Computed values

## InGaZnO4 (IGZO) [P2/m], complex formed by Ga-site Al and O-site N, Ga and Zn ordered in rows, charge +2, spin 1/2, on the O site with 2 Ga and 2 Zn at a mean 1.99 Å, about Cs symmetry, nucleus: O with 1 N at 1.37 Å, 1 Al at 2.04 Å and 1 In at 2.23 Å, 1.37 Å from the atom with the most spin
DFT-HSE06 results
¹⁷O hyperfine coupling (Axx + Ayy + Azz)/3: -34.8 MHz
electron–nuclear dipolar coupling constant T for ¹⁷O (A∥ = A_iso + 2T): -59.9 MHz
electric quadrupole interaction constant eQV_zz/h of O-17: -10.7 MHz
η: 0.61
∫(ρ↑ − ρ↓) dV over the atom's Voronoi cell: 0.340 electrons
PAW-sphere s spin population of the atom: 0.006 electrons

## tetragonal (P42/nmc) HfO2 with Ba on 3.12% of the cation sites and compensating vacancies on 1.56% of the O sites, clamped to the polar phase's (001) plane at +2% biaxial strain, in its own lowest orientation, one quasi-random Hf31BaO63 cell
r2SCAN+rVV10 results
remark: the tetragonal cell is distorted, and is tetragonal only on average
cell volume per cation: 34.58 Å3
mean of the two in-plane normal stresses (positive in tension): 5.7 GPa

## La_Ta in the TaN(001)/a-Al2O3/TaN(001) stack with 4.8 excess O per nm², mixed N/O site (5 N, 1 O), 0.8 Å from the electrode's outermost plane at interface 1, 8.0×10¹³ cm⁻²
LAK results
remark: one site in one model; includes a wider rearrangement of the stack; not checked against measurements
formation energy at the electrode's Fermi level (against double hcp La and bcc Ta): -1.62 eV

## fluorine-passivated Si(100)-2×1 surface with a single F on every dimer atom, O atom (in C2H4O2; bonded to C, and to Si of the surface) of reacted acetic acid (inserted into a surface Si-Si bond), coverage 0.85 × 10¹⁴ cm⁻²
r2SCAN+rVV10 results
remark: other products may be lower
d_O-C: 1.43 Å
adsorbate–substrate bond distance d(O–Si): 1.64 Å
height along the surface normal, measured from the adsorbate-free slab's topmost heavy atom: -0.5 Å

## VSi2 (vanadium disilicide) [P6_222], freestanding 0.74-nm-thick (10-10)-oriented thin film, 11 atomic planes, both surfaces truncated at the Si plane 0.64 Å above the next Si plane, current in the [0001] direction at 300 K
RPBE on rescaled r2SCAN geometries results
remark: not checked against measurements
width-normalised ballistic conductance for a chemical potential shift of -0.2 eV: 3.53 G₀/nm
width-normalised ballistic conductance for a chemical potential shift of -0.1 eV: 3.65 G₀/nm
width-normalised ballistic conductance for a chemical potential shift of +0.1 eV: 3.96 G₀/nm
width-normalised ballistic conductance for a chemical potential shift of +0.2 eV: 3.60 G₀/nm

## layered hexagonal (held flat) GaN with compensating vacancies on 2.08% of the cation sites and compensating vacancies on 2.08% of the N sites, no applied stress or strain, modeled with a Ga47N47 cell
DFT-PBEsol results
unit-cell edge length a: 3.315 Å
c: 4.702 Å

## bare Cu(111), reaction Hf(OtBu)4 → C16H35HfO4* + H* (by C-H scission; Hf(OtBu)4 = tetrakis(tert-butoxo)hafnium) at a full inhibitor layer of acetic acid (bound by AcOH → C2H3O2* + ½ H2; 6.7 per nm²), less one molecule per cell,, 1.48 nm² cell
optB88-vdW//r2SCAN+rVV10 results
remark: not checked against measurements; the inhibitors move aside, over an unknown barrier
ETS − E(separated reactants): 1.08 eV
activation barrier from the adsorbed state: 2.17 eV
TS energy on the inhibited surface relative to that on the uninhibited surface, each at its best site: 0.93 eV
ΔEr for forming the adsorbed products from the non-interacting reactants: 0.71 eV

## bare (110) face of tungsten, Mo(C6H6)2 adsorbed on a full inhibitor layer of (dimethylamino)trimethylsilane (bound by SiMe3(NMe2) → SiC5H14N* + ½ H2; 2.0 per nm²), less one molecule per cell,, 1.48 nm² supercell, gas pressure 10 Pa
transition-state theory on r2SCAN+rVV10 results
remark: not checked against measurements; a structure isn't fully relaxed; with estimated vibrations
log10 of the equilibrium fractional coverage by the intact molecule at 250 °C, ignoring reactions: 0.0